Calculated properties

At the r²SCAN level, Sn3Si4C3 in #160 (ε_biax = +1% in the (0001) plane) shows a lattice constant a of 3.690 Å, a c-axis lattice parameter of 46.29 Å, a crystallographic density D_x of 4.605 g cm⁻³, a ⟨d_NN⟩ of 2.068 Å, a shortest Sn–neighbor distance in the first coordination shell of 2.255 Å and a distance from tin to the furthest atom in its first coordination sphere of 2.814 Å.
At the HSE level, Au2Na4PSb in #38 shows a calculated minimum direct band gap of 0.770 eV.